We ran transition-state theory on r²SCAN+rVV10 on (cyclopentadienyl)tris(dimethylamido)hafnium adsorbed on a full inhibitor layer of bis(dimethylamino)dimethylsilane (bound by SiMe2(NMe2)2 + H* → SiC4H12N* + C2H7N; 2.1 per nm²), less one molecule per cell, on a-SiO2 with an OH site density of 4.1 sites/nm² (1.45 nm² cell) (remark: not checked against measurements; one patch of a glass that a learned potential made; the reference layer relaxed to a lower form; the slab has a lower form; with estimated vibrations) and found that its activation energy for molecular desorption from the Arrhenius equation at 250 °C is 0.76 eV, its log10(A_des / s⁻¹) for molecular desorption at 250 °C is 19.1, its base-10 logarithm of the rate constant for desorption of the intact molecule in s⁻¹ at 150 °C is 10.0, its base-10 logarithm of the rate constant for desorption of the intact molecule in s⁻¹ at 250 °C is 11.8 and its base-10 logarithm of the rate constant for desorption of the intact molecule in s⁻¹ at 350 °C is 12.9.
When dicarbonyl(methylcyclopentadienyl)(nitrosyl)molybdenum adsorbed on β-Si3N4(0001) slab carrying 6.0 OH and 6.0 NH surface groups per nm² (1.50 nm² cell) is calculated with transition-state theory on r²SCAN+rVV10 (remark: not checked against measurements; the slab has a lower form), the activation energy for molecular desorption from the Arrhenius equation at 250 °C is 0.71 eV, the log10(A_des / s⁻¹) for molecular desorption at 250 °C is 17.8, the base-10 logarithm of the rate constant for desorption of the intact molecule in s⁻¹ at 150 °C is 9.3, the base-10 logarithm of the rate constant for desorption of the intact molecule in s⁻¹ at 250 °C is 11.0, the base-10 logarithm of the rate constant for desorption of the intact molecule in s⁻¹ at 350 °C is 12.1 and the base-10 logarithm of the rate constant for desorption of the intact molecule in s⁻¹ at 450 °C is 12.8.
When HfCl4 adsorbed on a full inhibitor layer of benzotriazole (bound by benzotriazole → C6H5N3*; 2.0 per nm²), less one molecule per cell, on bare tungsten(110) (1.48 nm² cell) is calculated with transition-state theory on r²SCAN+rVV10 (remark: not checked against measurements; with estimated vibrations), the activation energy for molecular desorption from the Arrhenius equation at 250 °C is 3.17 eV, the log10(A_des / s⁻¹) for molecular desorption at 250 °C is 18.3, the base-10 logarithm of the rate constant for desorption of the intact molecule in s⁻¹ at 150 °C is -19.4, the base-10 logarithm of the rate constant for desorption of the intact molecule in s⁻¹ at 250 °C is -12.2 and the base-10 logarithm of the rate constant for desorption of the intact molecule in s⁻¹ at 350 °C is -7.3.
We ran transition-state theory on rev-vdW-DF2//r²SCAN+rVV10 on AsH3 adsorbed on a-Al2O3 with an OH site density of 7.2 sites/nm² (1.11 nm² cell) (remark: not checked against measurements; one patch of a glass that a learned potential made; the slab has a lower form) and found that its activation energy for molecular desorption from the Arrhenius equation at 250 °C is 0.22 eV, its base-10 logarithm of the rate constant for desorption of the intact molecule in s⁻¹ at 150 °C is 12.3 and its base-10 logarithm of the rate constant for desorption of the intact molecule in s⁻¹ at 250 °C is 12.8.
We ran transition-state theory on rev-vdW-DF2//r²SCAN+rVV10 on MoF6 adsorbed on a full inhibitor layer of ethanol (bound by EtOH → C2H5O* + ½ H2; 6.7 per nm²), less one molecule per cell, on pristine TiN(100) (1.78 nm² cell) (remark: not checked against measurements; with estimated vibrations) and found that its activation energy for molecular desorption from the Arrhenius equation at 400 °C is 3.17 eV, its base-10 logarithm of the rate constant for desorption of the intact molecule in s⁻¹ at 250 °C is -12.8, its base-10 logarithm of the rate constant for desorption of the intact molecule in s⁻¹ at 400 °C is -6.0 and its base-10 logarithm of the rate constant for desorption of the intact molecule in s⁻¹ at 550 °C is -1.7.
When (dimethylamino)trimethylsilane adsorbed on wurtzite CoO(0001) with 5.7 bridging OH per nm² (a model of native cobalt oxide) (1.40 nm² cell) is calculated with transition-state theory on rev-vdW-DF2//r²SCAN+rVV10 (remark: not checked against measurements; this method nearly closes the oxide's gap), the activation energy for molecular desorption from the Arrhenius equation at 250 °C is 0.58 eV, the base-10 logarithm of the rate constant for desorption of the intact molecule in s⁻¹ at 150 °C is 10.7, the base-10 logarithm of the rate constant for desorption of the intact molecule in s⁻¹ at 250 °C is 12.0 and the base-10 logarithm of the rate constant for desorption of the intact molecule in s⁻¹ at 350 °C is 12.9.
We ran transition-state theory on HSE06-D3(BJ)//r²SCAN+rVV10 on tetrakis(dimethylamido)hafnium adsorbed on a full inhibitor layer of acetic acid (bound by AcOH + OH* → C2H3O2* + H2O; 4.1 per nm²), less one molecule per cell, on amorphous MoO3 slab with a surface OH density of 4.1 per nm², modeling the native oxide on molybdenum (1.46 nm² cell) (remark: not checked against measurements; a structure isn't fully relaxed; its electronic state is in doubt; one patch of a glass that a learned potential made; the reference layer relaxed to a lower form; with estimated vibrations) and found that its activation energy for molecular desorption from the Arrhenius equation at 250 °C is 1.73 eV, its base-10 logarithm of the rate constant for desorption of the intact molecule in s⁻¹ at 150 °C is -0.3, its base-10 logarithm of the rate constant for desorption of the intact molecule in s⁻¹ at 250 °C is 3.7 and its base-10 logarithm of the rate constant for desorption of the intact molecule in s⁻¹ at 350 °C is 6.4.
We ran transition-state theory on rev-vdW-DF2//r²SCAN+rVV10 on HfCl4 adsorbed on a full inhibitor layer of pyridine (bound by pyridine → C5H4N* + ½ H2; 4.6 per nm²), less one molecule per cell, on bare molybdenum(110) (1.54 nm² cell) (remark: not checked against measurements; the inhibitors move aside, over an unknown barrier; with estimated vibrations) and found that its activation energy for molecular desorption from the Arrhenius equation at 250 °C is 1.09 eV, its base-10 logarithm of the rate constant for desorption of the intact molecule in s⁻¹ at 150 °C is 4.1, its base-10 logarithm of the rate constant for desorption of the intact molecule in s⁻¹ at 250 °C is 6.6 and its base-10 logarithm of the rate constant for desorption of the intact molecule in s⁻¹ at 350 °C is 8.3.
When bis(ethylcyclopentadienyl)ruthenium adsorbed on a full inhibitor layer of 3-hexyne (bound by hexyne + H* → C6H11*; 3.0 per nm²) on hydroxylated ZrO2(-111) in the monoclinic phase, with 4.5 bridging OH/nm² (1.33 nm² cell) is calculated with transition-state theory on r²SCAN+rVV10 (remark: not checked against measurements; with estimated vibrations), the activation energy for molecular desorption from the Arrhenius equation at 250 °C is 0.57 eV, the log10(A_des / s⁻¹) for molecular desorption at 250 °C is 18.2, the base-10 logarithm of the rate constant for desorption of the intact molecule in s⁻¹ at 150 °C is 11.5 and the base-10 logarithm of the rate constant for desorption of the intact molecule in s⁻¹ at 250 °C is 12.8.
We ran transition-state theory on HSE06-D3(BJ)//r²SCAN+rVV10 on dichlorobis(cyclopentadienyl)hafnium adsorbed on a full inhibitor layer of acetic acid (bound by AcOH + OH* → C2H3O2* + H2O; 6.7 per nm²), less one molecule per cell, on amorphous HfO2 with 6.7 OH per nm² (1.19 nm² cell) (remark: not checked against measurements; a better pose may have been missed; one patch of a glass that a learned potential made; with estimated vibrations) and found that its activation energy for molecular desorption from the Arrhenius equation at 250 °C is 0.71 eV, its base-10 logarithm of the rate constant for desorption of the intact molecule in s⁻¹ at 150 °C is 9.2, its base-10 logarithm of the rate constant for desorption of the intact molecule in s⁻¹ at 250 °C is 10.8 and its base-10 logarithm of the rate constant for desorption of the intact molecule in s⁻¹ at 350 °C is 11.9.
When dicarbonyl(cyclopentadienyl)cobalt adsorbed on bare ruthenium(0001) (1.01 nm² cell) is calculated with transition-state theory on r²SCAN+rVV10, the activation energy for molecular desorption from the Arrhenius equation at 250 °C is 3.83 eV, the log10(A_des / s⁻¹) for molecular desorption at 250 °C is 19.5, the base-10 logarithm of the rate constant for desorption of the intact molecule in s⁻¹ at 150 °C is -26.2, the base-10 logarithm of the rate constant for desorption of the intact molecule in s⁻¹ at 250 °C is -17.4, the base-10 logarithm of the rate constant for desorption of the intact molecule in s⁻¹ at 350 °C is -11.5 and the base-10 logarithm of the rate constant for desorption of the intact molecule in s⁻¹ at 450 °C is -7.3.
When MoCl5 adsorbed on a full inhibitor layer of trimethoxy(propyl)silane (bound by Si(nPr)(OMe)3 → SiC6H15O3* + ½ H2; 1.8 per nm²), less one molecule per cell, on bare platinum(111) (1.67 nm² cell) is calculated with transition-state theory on r²SCAN+rVV10 (remark: not checked against measurements; with estimated vibrations), the activation energy for molecular desorption from the Arrhenius equation at 400 °C is 3.61 eV, the log10(A_des / s⁻¹) for molecular desorption at 400 °C is 18.2, the base-10 logarithm of the rate constant for desorption of the intact molecule in s⁻¹ at 250 °C is -16.7, the base-10 logarithm of the rate constant for desorption of the intact molecule in s⁻¹ at 400 °C is -8.9 and the base-10 logarithm of the rate constant for desorption of the intact molecule in s⁻¹ at 550 °C is -4.0.